Zr4PdAu in P4/mmm, neutral Au-on-Zr antisite (14-fold site), 24-atom cell
functional: DFT (PBEsol)
DOS near EF (about ±0.4 eV): 0.806 states/eV per atom

beta-Ti3Au in Pm-3n, Si substituting for Au, 1 in 8
functional: r2SCAN meta-GGA
DOS near EF (about ±0.4 eV): 0.973 states/eV per atom

ScCu5Sn2 in P4/mmm
functional: r2SCAN meta-GGA
DOS near EF (about ±0.4 eV): 0.317 states/eV per atom

La4Pt3Au in No. 25
functional: HSEsol
DOS near EF (about ±0.4 eV): 0.652 states/eV per atom

BaIr2Ga3 in No. 63
functional: MS-B86bl
DOS near EF (about ±0.4 eV): 0.419 states/eV per atom

NaCl-type indium monoarsenide, neutral Au interstitial, 32-atom supercell
functional: HSE12s
DOS near EF (about ±0.4 eV): 0.395 states/eV per atom

Sr4Au5Ge3 in Cm, neutral He interstitial, 36-atom cell
functional: BEEF-vdW
DOS near EF (about ±0.4 eV): 0.335 states/eV per atom

2H-niobium(IV) selenide, I-on-Se substitution, sublattice concentration 1/16
functional: rVV10
remark: doubtful: the cells may differ in a second way, such as a distortion that only some of them made, so their differences needn't come from the stated change
DOS near EF (about ±0.4 eV): 0.644 states/eV per atom

trichromium dicarbide (Cr3C2) in No. 167
functional: r2SCAN meta-GGA
DOS near EF (about ±0.4 eV): 1.035 states/eV per atom

Hf2TiV2Se10 in P-3m1
functional: HSE06+D3(BJ)
DOS near EF (about ±0.4 eV): 0.222 states/eV per atom
spin polarization ratio near the Fermi energy: 79.01 %
highest spin magnetic moment among all atomic sites: 1.402 Bohr magnetons

IrNi7 in No. 225, In-on-Ir substitution, sublattice concentration 1/4
functional: HISS
DOS near EF (about ±0.4 eV): 0.234 states/eV per atom
spin polarization ratio near the Fermi energy: -28.18 %
highest spin magnetic moment among all atomic sites: 1.129 Bohr magnetons

cubic BaNbO3, Ta-on-Nb substitution, sublattice concentration 1/7
functional: r2SCAN+SOC
DOS near EF (about ±0.4 eV): 0.250 states/eV per atom

triiron aluminide (Fe3Al) in No. 225, Ag-on-Al substitution, 25% Ag doping
functional: DFT-LDA
DOS near EF (about ±0.4 eV): 1.013 states/eV per atom
spin polarization ratio near the Fermi energy: -32.88 %
net spin magnetic moment per cell: 24.8 Bohr magnetons
highest spin magnetic moment among all atomic sites: 2.412 Bohr magnetons

filled skutterudite SrRu4Sb12, Ga-on-Sb substitution, sublattice concentration 1/24
functional: r2SCAN meta-GGA
DOS near EF (about ±0.4 eV): 0.437 states/eV per atom

Y3CoNi2 in No. 123, neutral Co-on-Y antisite defect (next to 8 Ni), 24-atom supercell
functional: r2SCAN meta-GGA
DOS near EF (about ±0.4 eV): 0.610 states/eV per atom

Pd7ZnAs2Te2 in No. 139
functional: r2SCAN meta-GGA
DOS near EF (about ±0.4 eV): 0.386 states/eV per atom

Pt5GaP in No. 123, neutral Ga vacancy defect, 28-atom supercell
functional: r2SCAN meta-GGA
DOS near EF (about ±0.4 eV): 0.397 states/eV per atom

ordered Ni7Ga0.5Al0.5 in No. 123
functional: r2SCAN meta-GGA
DOS near EF (about ±0.4 eV): 0.965 states/eV per atom
spin polarization ratio near the Fermi energy: -66.04 %
highest spin magnetic moment among all atomic sites: 0.899 Bohr magnetons

Hf10In3Sb3 in No. 189, Sn-on-In substitution, sublattice concentration 1/6
functional: r2SCAN+SOC
DOS near EF (about ±0.4 eV): 0.597 states/eV per atom

Ca2InGaN2 in No. 99, Cd-on-Ga substitution, sublattice concentration 1/4
functional: HSE12s
remark: doubtful
DOS near EF (about ±0.4 eV): 0.151 states/eV per atom

silver orthoarsenate (Ag3AsO4) in No. 218, Ta-on-As substitution, 25% Ta doping
functional: TM
DOS near EF (about ±0.4 eV): 0.298 states/eV per atom

Pd5AuAg2 in No. 55, neutral Au-on-Pd antisite defect (site 1 of 3), 32-atom supercell
functional: HSE06 hybrid DFT
DOS near EF (about ±0.4 eV): 0.567 states/eV per atom

Nb4W2Mo3 in No. 164, Hf-on-Nb substitution (14-fold site), sublattice concentration 1/16
functional: HSE06 hybrid DFT
remark: doubtful: the average over energy may be far from the value at the Fermi level itself, and can even change the other way
DOS near EF (about ±0.4 eV): 0.523 states/eV per atom

Co5NiIn2 in No. 139
functional: HSE06 hybrid DFT
DOS near EF (about ±0.4 eV): 0.375 states/eV per atom
spin polarization ratio near the Fermi energy: -30.71 %
highest spin magnetic moment among all atomic sites: 1.757 Bohr magnetons